First-principles data

[r²SCAN+rVV10] HgIn2Se4 [Fd-3m]: net magnetic moment = 0.00 μB per atom
[DFT (r2SCAN)] Ni4Pd [Immm]: net magnetic moment = 0.68 μB per atom